Calculated properties

Crystal; Theory; Remark; Activation energy from the adsorbed reactant [eV]
the reaction MoCp(CO)2* → Mo(CO)2* + (Cp)* on Mo(111); optB88-vdW//rev-vdW-DF2; "the same calculation in rev-vdW-DF2 missed its lab check; DFT didn't follow the whole path"; 1.18
breakdown of CH3CO already adsorbed on ruthenium (10-15) into CH3* and CO*; RPBE//rev-vdW-DF2; -; 0.56